* nitrided 4H-SiC/SiO₂ stack with (0001) and (000-1) interfaces, C atom (bonded to 4 Si at 1.81 to 1.90 Å; 2.6 Å from the defect's centre; 4.0 Å into the 4H-SiC from the interface at the Si face (0001) of 4H-SiC) at interstitial H (charge +1; 2.0 Å into the 4H-SiC from the interface at the Si face (0001) of 4H-SiC) in a stack: HSE06 (remark: one small model of the interface) IAO atomic charge of carbon in the electronic ground state -1.09 e